Computed values

crystal & symmetry & theory & result \\
\hline
MgTaPt2 & No. 123 & DFT (LDA) & formation energy from the elements -0.76 eV/atom \\
Sn3Ge2Si3 & No. 156 & GFN1-xTB (tight binding) & V/N 26.3 Å^3/atom \\